compound; space group; functional; remark; result
CaHf₄CN₄(10-110) slab; R-3m, no. 166; r2SCAN; on (1 0 −1 10), with the saddle 0.22 eV below the gas; r2SCAN activation energy for NH₃ dissociation from the gas phase 0.00 eV
Pt₂₁As₈(311) slab; Fm-3m, no. 225; r²SCAN+rVV10; -; WF 5.12 eV
Li₆LaYAs₄; P-3m1, no. 164; optB86b-vdW; -; volume per atom 18.1 Å3/atom
BaCuP; P2₁3, no. 198; HSE06; -; calculated bandgap energy 1.50 eV
LaBi₆SbS₁₂; P2₁/m, no. 11; r²SCAN+rVV10; -; "shear modulus G 18 GPa; Young's modulus 46 GPa"
Mg₃In₂Si₃O₁₂; Ia-3d, no. 230; HSE06; -; calculated direct gap Eg^dir 5.33 eV
GdHf₇HO₁₅; P1, no. 1; HSE06; -; calculated bandgap energy 5.73 eV
AlSi2AsTe6; R3; r2SCAN; -; "mass per unit volume 5.00 g/cm³; energy above the lowest-energy combination of other phases 7 meV atom⁻¹; cohesive energy (E_coh) 3.14 eV atom⁻¹"